Computed values

DFT (PBEsol) predicts that tetragonal (P42/nmc) HfO2 with Sc on 6.25% of the cation sites and compensating vacancies on 1.56% of the O sites (clamped to the polar phase's (111) plane at +2% biaxial strain, in its own lowest orientation, one quasi-random Hf30Sc2O63 cell) (remark: the same calculation in r2SCAN+rVV10 missed its lab check; the tetragonal cell is distorted, and is tetragonal only on average) has a total energy relative to the ferroelectric orthorhombic (Pca2_1) film of 21.8 meV per formula unit.
BEEF-vdW on rev-vdW-DF2 geometries predicts that an ordered monolayer of the thiol C10H5F17S (R-SH → RS* + H*, R = 1H,1H,2H,2H-perfluorodecyl, H* on a surface anion) on clean GaN(10-10) (molecules packed at 3.04 per nm², 1 to a cell) (remark: this kind of calculation missed its lab check; such changes were mostly too negative) has a vacuum level shift ΔE$_{vac}$ on coating, excluding band bending of 0.27 eV.
RPBE on rescaled r2SCAN geometries (VASP) gives Pb on Au's site at the coherent twin boundary on (111) in Au in #225 (remark: not checked against measurements) a segregation energy at the site closest to the fault plane (negative = bound) of -0.054 eV.
transition-state theory on rev-vdW-DF2 on r2SCAN+rVV10 geometries predicts that one Se atom on a free-standing trigonal-prismatic (1H) MoS$_{2}$ monolayer with one missing S in each face at the closest possible spacing (remark: not checked against measurements; bonds of the sheet break open; only between two bound sites, not for getting free; assumes that the spin changes freely; rough, by a factor of ten or more; no tunnelling) has a decadic logarithm of the rate coefficient in s⁻¹ for surmounting the through-sheet barrier from the landing site at 25 °C of -51.1 and a decadic logarithm of the rate coefficient in s⁻¹ for surmounting the through-sheet barrier from the landing site at 400 °C of -15.7.
PBE0-D3(BJ)/SMD//B3LYP-D4 gives Si nitride Si-N bond cleavage by H$_{2}$F$_{3}$⁻ (Si(NHSiH$_{3}$)(NH$_{2}$)$_{2}$-NH$_{2}$ cluster, aqueous phase) (3 additional explicit H₂O, etchant at 1 mol L⁻¹, associative reaction path) (remark: this method missed its lab check; the change with temperature is unreliable; ωB97M-V's Si-N barriers are far below those from measured etch rates) a log10 of the pseudo-first-order Eyring rate constant per bond in s⁻¹ at 80 °C and 1 mol/L etchant of 8.4.
LAK on r2SCAN geometries predicts that heavily doped SiGe (F-43m) with 3.12% substitution of Si by O ([O] = 7.3×10²⁰ cm⁻³) (ordered alloy, neutral dopants in a periodic supercell, undoped r2SCAN lattice parameters, 3m site symmetry, without SOC) (remark: not checked against measurements; another form is close in energy, and other methods may prefer it; one dopant per cell can't show mixed charge states) has a number of delocalized host-band carriers per dopant atom of 0.00.
RPBE//rev-vdW-DF2 gives adsorbed HBr splitting into Br* and H* on the Mo/Si-terminated (110) facet of tetragonal MoSi$_{2}$ (remark: the saddle is mainly another motion than the bond's breaking) a forward activation barrier from the adsorbed reactant of 0.05 eV and a transition-state energy relative to the gas-phase reactant of -0.05 eV.
rev-vdW-DF2 predicts that the surface reaction CH$_{3}$CH$_{2}$OH(ads) → CH$_{2}$CH$_{2}$OH(ads) + H(ads) on Cp-covered Rh(111) (1.9 Cp nm⁻²) (surface cell area 1.57 nm²) (remark: this method missed its lab check on clean surfaces' barriers; it binds differently on the clean surface; the clean surface's cell may differ in width) has a change in transition-state energy from the clean surface, with both energies relative to the gas of 0.21 eV.